We ran DFT-HSE06 on BaCu2O2 in I41/amd (+3% shear strain between [100] and [001]) (remark: without LO-TO splitting) and found that its maximum zone-center phonon frequency (no LO-TO splitting) is 608 cm-1.